DFT results

Task: estimate the HSE06 result for the (110) surface of CrPt5 (P4/mmm) (3.8 Å film).
Answer: computed VBM–CBM gap 0.0 eV

Task: estimate the HISS result for MgCd₂SSe₂ (Cm).
Answer: computed largest E_g near the Fermi energy 2.620 eV and computed energy gap between occupied and unoccupied states 2.620 eV

Q: What does r2SCAN+rVV10 give for Rh₆CoPt₂ (C2/m) (remark: doubtful: it includes the strain energy of another functional's geometry)?
A: The formation energy from the elements is 0.0 eV atom⁻¹.

Q: What does r²SCAN give for Cs₂Rb₃CuSb₂ (R3m) (remark: doubtful)?
A: The directional harmonic mean hole mass ⟨1/m_h*⟩⁻¹ is 1.172 m_0.

Task: estimate the optB88-vdW result for a Nb₂W₅(0001) slab (R3̄m) (12.9 Å slab).
Answer: computed VBM–CBM gap 0.0 eV

Q: What does r²SCAN give for the point defect Sb_Y⁰ (next to 3 As and 3 Te) in Y₈SbAs₃Te₄ (R3̄m) (32-atom host supercell)?
A: The DOS within ~0.4 eV of E_F is 0.356 states/eV per atom.

Task: estimate the HSEsol result for TaNb₂Mo₃ (Pmma).
Answer: DOS within ~0.4 eV of E_F 0.636 states/eV per atom

Task: estimate the HSE12 result for the point defect B_C (next to 3 Ge and 1 Si) in Ge₃SiC (Cm) (1/6 substitution).
Answer: DOS within ~0.4 eV of E_F 0.059 states/eV per atom

Task: estimate the AK13 result for a neutral In vacancy (site 2 of 3) in ScIn6AlN8 (C2/m) (32-atom cell).
Answer: computed largest E_g near the Fermi energy 0.724 eV and computed energy gap between occupied and unoccupied states 0.000 eV

Task: estimate the HSE06 result for the (010) surface of Y6GeTe3Se2 (C2/m) (12.4 Å film).
Answer: DOS within ~0.2 eV of E_F 0.480 states/eV per atom

Task: estimate the HSE06 result for a MgPb₄Se₅(110) slab (C2/m) (12.0 Å slab).
Answer: average nearest-neighbour interatomic distance 2.779 Å, slab thickness between the outermost nuclei 10.96 Å and minimum atomic pair distance r_min 2.570 Å

Task: estimate the r²SCAN result for the point defect Se_O in antiperovskite Sr₃GeO (Pnma) (1/8 substitution).
Answer: a-axis length 7.338 Å, lattice parameter b 10.26 Å, c-axis lattice parameter 7.208 Å, average distance from the dopant site to its 6 nearest neighbors 2.879 Å and relative change in mean atomic volume 5.210 %

Q: What does r²SCAN give for the point defect Fᵢ⁰ in SrRhO₆I (P312) (27-atom host supercell, chemical potentials taken from the elemental phases)?
A: The ΔE_f is -0.4 eV.

Q: What does SCAN+rVV10 give for the point defect Mgᵢ⁰ in MgCd₅S₂Te₄ (Cm) (24-atom host supercell)?
A: The computed largest E_g near the Fermi energy is 0.815 eV and the computed energy gap between occupied and unoccupied states is 0.815 eV.

Task: estimate the HISS result for a La₄ZnAl₂(101̄1) slab (R3̄m) (13.4 Å slab).
Answer: computed VBM–CBM gap 0.0 eV

Task: estimate the LDA result for the point defect I_Te (next to 3 Sb) in BiSb₂Te₃ (P3̄m1) (1/18 substitution) (remark: doubtful: it includes the strain energy of another functional's geometry).
Answer: substitution energy 0.1 eV

Task: estimate the HSE06 result for the (010) surface of CuPbAsO4 (P-1) (11.4 Å film).
Answer: electron affinity χ 3.1 eV

Task: estimate the GGA-PBEsol result for the (100) surface of Ag2InGaTe4 (I-42m) (9.4 Å film).
Answer: specific surface energy 0.5 J/m^2

Q: What does PET-MAD-S 1.6 (machine-learned potential) give for CsRb₂Ag₃BiSb (R3m)?
A: The polycrystalline transverse sound velocity is 1.224 km s⁻¹ and the θ_D from the mean sound velocity is 123.6 K.

Q: What does BLYP give for TiTaNbIr (F4̄3m)?
A: The DOS within ~0.2 eV of E_F is 0.776 states/eV per atom and the average band velocity magnitude at E_F is 3.865 10⁵ m/s.

Task: estimate the LDA result for a MnP-type RhSb(001) slab (12.6 Å slab) (remark: doubtful: it includes the strain energy of another functional's geometry).
Answer: specific surface energy 1.3 J/m^2

Task: estimate the r²SCAN result for A15 Ta₃Au (remark: doubtful: the average over energy may be far from the value at the Fermi level itself, and can even change the other way).
Answer: DOS within ~0.4 eV of E_F 1.070 states/eV per atom

Q: What does GGA-PBEsol give for Mg3Zn3S5Se (P1)?
A: The computed VBM–CBM gap is 2.5 eV.

Q: What does r2SCAN+rVV10 give for Zr₃Ti₅PN₇ (P1) (near pair)?
A: The DOS within ~0.4 eV of E_F is 0.429 states/eV per atom.